DFT results

At the PBEsol level, MgHgZn2Se4 (I-4) shows an elastic tensor component C44 of 28.60 GPa, a Γ-point frequency of the computational cell's topmost phonon branch of 277.9 1/cm, a Hill-averaged Poisson ratio of 0.340, a longitudinal wave velocity of the polycrystalline aggregate of 3.850 km/s, a transverse elastic wave velocity in the polycrystal of 1.898 km/s and an elastic Debye temperature θD of 217.7 K.